Compound  Symmetry  System  Theory  Result
Y2GeBrCl  C2/m  -  r2SCAN+D3(BJ)  frequency of the highest optical mode at Γ in the computed cell 236.1 1/cm; E_mix (ref. Y2GeCl2 and Y2GeBr2, both P-3m1) 0.818 meV per atom
TaAlPt3  Cmcm  on the lattice of TaAlRu3  HSE06 hybrid DFT  computed energy gap 0.00 eV
Al2BP2As  I-4m2  -  DSH  computed minimum direct band gap 1.705 eV
ScKSe2  R3m  -  r2SCAN meta-GGA  wavenumber of the lowest-lying optical phonon at the Brillouin zone centre (negative if imaginary) 62.28 1/cm; relative permittivity εr (electronic contribution, averaged over directions) 5.348; directionally averaged long-wavelength refractive index 2.313; double refraction (ne − no) -0.453